Calculated properties

Fe1 In5 Rh4 in No. 123; r2SCAN meta-GGA; N(E) within ~0.2 eV of EF 0.413 states/eV per atom; spin polarisation in the vicinity of the Fermi level -17.77 %; maximum atom-resolved spin moment 2.601 μB
La2CuO4 in I4/mmm, on the lattice of Gd2CuO4; PBEsol+SOC (remark: doubtful: the average over energy may be far from the value at the Fermi level itself, and can even change the other way); N(E) within ~0.2 eV of EF 0.180 states/eV per atom